Computed values

Compound, Space group, Case, Theory, Remark, Magnetic moment [μB/atom]
monoclinic intermetallic Mn3Co2(001), #15, 11.7 Å film, optPBE-vdW, doubtful, 0.6
cubic intermetallic MnNi2Zn(110), #225, 6.0 Å film, r2SCAN, -, 1.2
tetragonal Cr2As (chromium arsenide), #129, "(001) surface, 18.7 Å film", r2SCAN, -, 1.9
monoclinic Mn2CoO6 (manganese cobalt oxide), #12, "2D sheet, 2 layers", HSEsol, not the ground state, 0.8
TlCoCl3, P63/mmc, -, PBEsol, -, 0.6
orthorhombic FeCo2B (iron cobalt boride), #33, -, SCAN+rVV10, -, 1.3
CoPt2Pd, P4/mmm, "(110) surface, 5.7 Å film", PBEsol, -, 0.7
tetragonal intermetallic Zr2TiGa2(100), #127, 10.5 Å film, BEEF-vdW, -, 0.4
orthorhombic intermetallic MnAu2Sn6(001), #71, 21.4 Å film, HSE06, -, 0.4
MnCo5Ga4, P4/mmm, "(110) surface, 4.0 Å film", r2SCAN, -, 1.2
Mn2CaNP, -, "slab cut parallel to the (100) plane, about 7 Å thick (on the ordered crystal's own axes), with Fe for the outermost Mn", PBEsol, -, 0.3
orthorhombic SmSeO3Cl, #62, -, HLE17, -, 0.8
Fe2PVO7, -, "(010) film, about 8 Å thick ({11-20} on the underlying hexagonal axes)", HSE06, -, 0.7
monoclinic Fe5O8 (iron oxide), #12, -, PBEsol, -, 1.1
Co3PdNi6, P21/m, -, HISS, -, 1.1
tetragonal YScCr2O8 (yttrium scandium chromium oxide), #119, "(100) surface, 6.9 Å film", r2SCAN, -, 0.2
tetragonal intermetallic Ir4CoAl5(101), #123, 11.6 Å film, LDA, -, 0.0
cubic NaBa2RuO6 (sodium barium ruthenium oxide), #225, "(110) surface, 5.8 Å film", HISS, -, 0.1
MnFe3Co, Cm, -, PBEsol, -, 1.9
monoclinic RuTl2Cl2Br4(110), #12, 22.6 Å film, HSE06, -, 0.2
monoclinic TaSn2VTe2Se6, #6, -, r2SCAN+D3(BJ), -, 0.1
half-Heusler ErAuSn, F-43m, -, PBEsol+U, -, 1.0
Ti4Fe5Al, P4/mmm, "(110) surface, 6.2 Å film", r2SCAN, doubtful, 0.5
K2NiF4-type potassium tetrafluorocobaltate(II), #139, -, LDA, -, 0.4
tetragonal Cs2NiCl5 (cesium nickel chloride), #107, "(100) surface, 7.2 Å film", HSE06, -, 0.1
BaAgCuSb2, -, "(100) film, about 7 Å thick (on the ordered crystal's own axes), with Co for the outermost Cu", r2SCAN, -, 0.2
WHfTiS6, P312, -, PBEsol, -, 0.1
tetragonal intermetallic Ta3WMn2(101), #123, 11.7 Å film, r2SCAN, -, 0.3
orthorhombic intermetallic TiMoCo6, #25, -, PBEsol, -, 0.2
Hf2CrN3, I4/mmm, "(001) surface, 19.7 Å film", r2SCAN+rVV10, -, 0.5
trigonal FeBaO6I(11-20), #149, 7.9 Å film, HSE12s, not the ground state, 0.4
tetragonal GdNbO4 (gadolinium niobate), #88, "(101) surface, 9.4 Å film", HISS, -, 1.2